DFT results

a-TiO2 (4.1 OH/nm²), reaction O-H* + hexyne → O-(hexyne·H)* (hexyne = 3-hexyne), 1.46 nm² surface unit cell | r2SCAN+rVV10 (remark: one patch of a glass that a learned potential made) | r(H–C) for the bond formed, product structure 1.09 Å | r(C–O) for the bond formed, product structure 1.41 Å
a-SiO2 (4.1 OH/nm²), reaction O-H* + Ru(tmm)(CO)3 → O-Ru(CO)3(tmm·H)* (Ru(tmm)(CO)3 = tricarbonyl(trimethylenemethane)ruthenium), 1.45 nm² surface unit cell | r2SCAN+rVV10 (remark: one patch of a glass that a learned potential made; the reference surface relaxed to a lower form; the slab has a lower form) | r(H–C) for the bond formed, product structure 1.09 Å | r(Ru–O) for the bond formed, product structure 2.13 Å